First-principles data

reaction HCOOH* → HCO* + OH* on Ru(0001) precovered with 1.3 dmpd per nm², 1.59 nm² cell, dmpd: 2,4-dimethylpentadienyl by harmonic transition-state theory on RPBE//rev-vdW-DF2 → log10 k<sub>f</sub>(200 °C) in s⁻¹ 6.1, log10 k<sub>f</sub>(300 °C) in s⁻¹ 7.2, log10 k<sub>f</sub>(400 °C) in s⁻¹ 7.9
reaction Ir(CH2CHCHCH2)(Cp)* → Ir(cyclo[CCHCHCHCH])(CH2CHCHCH2)* + H* on Ir(211) precovered with 1.6 (Cp) per nm², slab area 1.82 × 10⁻¹⁴ cm² per cell by harmonic transition-state theory on r2SCAN+rVV10//rev-vdW-DF2 (remark: the same calculation in rev-vdW-DF2 missed its lab check on clean surfaces' barriers; the barrier may be too high, as the path starts above the reactants' lowest state; may be too fast, as any rise to the separated fragments isn't counted) → log10 k<sub>f</sub>(200 °C) in s⁻¹ 6.9, log10 k<sub>f</sub>(300 °C) in s⁻¹ 7.7, log10 k<sub>f</sub>(400 °C) in s⁻¹ 8.4, log10 of the reactive sticking coefficient at 300 °C, neglecting site blocking by the layer 0.0
reaction Rh(acac)3* → Rh(CH<sub>3</sub>C(O)CHC(CH<sub>2</sub>)O)(acac)2* + H* on Rh(111) precovered with 3.2 C<sub>2</sub>H<sub>5</sub> per nm², 1.57 nm² cell, acac: acetylacetonate by harmonic transition-state theory on RPBE//rev-vdW-DF2 (remark: may be too fast, as any rise to the separated fragments isn't counted; the reactant is unbound in this method, so this means little) → log10 k<sub>f</sub>(200 °C) in s⁻¹ 7.6, log10 k<sub>f</sub>(300 °C) in s⁻¹ 8.6, log10 k<sub>f</sub>(400 °C) in s⁻¹ 9.3
the reaction Al(CH3)3* → Al(CH3)2* + CH3* on Al-terminated Ni2Al3(10-11) by harmonic transition-state theory on optB88-vdW//rev-vdW-DF2 (remark: the same calculation in rev-vdW-DF2 missed its lab check on barriers; the saddle has no imaginary mode on a rigid slab) → log10 k<sub>f</sub>(200 °C) in s⁻¹ 12.8, log10 k<sub>f</sub>(300 °C) in s⁻¹ 12.8, log10 k<sub>f</sub>(400 °C) in s⁻¹ 12.8, log₁₀(k_−1/s⁻¹), reverse step, per site with θ = 1 for each reacting adsorbate, T = 300 °C 7.5, log10 of the reactive sticking probability at 300 °C 0.0
HCOOH(a) → HCO(a) + OH(a) on Mo(110) precovered with 7.1 × 10¹⁴ CO/cm², slab area 1.12 × 10⁻¹⁴ cm² per cell by harmonic transition-state theory on r2SCAN+rVV10//rev-vdW-DF2 (remark: the same calculation in rev-vdW-DF2 missed its lab check on clean surfaces' barriers) → log10 k<sub>f</sub>(200 °C) in s⁻¹ 7.7, log10 k<sub>f</sub>(300 °C) in s⁻¹ 8.7, log10 k<sub>f</sub>(400 °C) in s⁻¹ 9.5
dissociation of adsorbed MoO<sub>2</sub>Cl<sub>2</sub> into MoOCl<sub>2</sub>* and O* on Si-terminated Mo<sub>3</sub>Si(110) bearing 3.7 N(CH<sub>3</sub>)<sub>2</sub> per nm², slab area 1.35 × 10⁻¹⁴ cm² per cell by harmonic transition-state theory on rev-vdW-DF2 (remark: this method missed its lab check on clean surfaces' barriers; the layer rearranges into a higher form than its reference, and a lower one may exist; the search may have missed a lower arrangement of the layer; may be too fast, as any rise to the separated fragments isn't counted) → log10 k<sub>f</sub>(200 °C) in s⁻¹ 6.8, log10 k<sub>f</sub>(300 °C) in s⁻¹ 7.9, log10 k<sub>f</sub>(400 °C) in s⁻¹ 8.7, log10 of the reactive sticking coefficient at 300 °C, neglecting site blocking by the layer 0.0
elementary step Al(Me-AMD)Cl* → AlCl* + Me-AMD* over the Al–Ru-terminated (110) surface of RuAl, Me-amd: N,N'-dimethylacetamidinate by harmonic transition-state theory on r2SCAN+rVV10//rev-vdW-DF2 (remark: the same calculation in rev-vdW-DF2 missed its lab check on barriers; the slab's lower magnetic state isn't used) → log10 k<sub>f</sub>(200 °C) in s⁻¹ 10.7, log10 k<sub>f</sub>(300 °C) in s⁻¹ 10.8, log10 k<sub>f</sub>(400 °C) in s⁻¹ 10.8, log₁₀(k_−1/s⁻¹), reverse step, per site with θ = 1 for each reacting adsorbate, T = 300 °C 12.0
reaction MoH2Cp2* + H* → MoH2(Cp)* + CpH* on Mo/Si-terminated tetragonal MoSi2(110) by harmonic transition-state theory on optB88-vdW//rev-vdW-DF2 (remark: the same calculation in rev-vdW-DF2 missed its lab check on barriers; only an estimate, as no saddle converged) → log10 k<sub>fwd</sub> (s⁻¹ per site, unit coverages) at 200 °C 1.8, log10 k<sub>fwd</sub> (s⁻¹ per site, unit coverages) at 300 °C 3.6, log10 k<sub>fwd</sub> (s⁻¹ per site, unit coverages) at 400 °C 4.9, log₁₀(k_−1/s⁻¹), reverse step, per site with θ = 1 for each reacting adsorbate, T = 300 °C 2.2